Simulation summary

The (0001) surface of D019 Mn3Ga [P63/mmc] was studied in r2SCAN, where its surface energy σ equals 1.39 J m⁻².